We ran DFT-PBEsol on Cl migration along the Σ5 (310)[001] symmetric tilt grain boundary in fcc Rh (remark: the same calculation in r2SCAN missed its lab check; may depend on the cell's width) and found that its migration barrier of the Cl interstitial or interstitialcy (along [001]) is 1.25 eV.